{"formula": "orthorhombic Sc3O2F5", "sg": "Pnma", "case": "at 600 K", "xc": "r²SCAN", "lattice thermal conductivity (k_L) [W/m·K]": 2.7, "lattice contribution to thermal conductivity in the isotopically pure limit [W/m·K]": 2.7, "phonon thermal conductivity κ_ph in grains of size 100 nm [W/m·K]": 2.6, "thermal diffusivity of the lattice [mm²/s]": 0.75, "C_V/V [MJ/(m³ K)]": 3.64, "anharmonic phonon line width in % of frequency (heat-capacity-weighted average)": 5.1}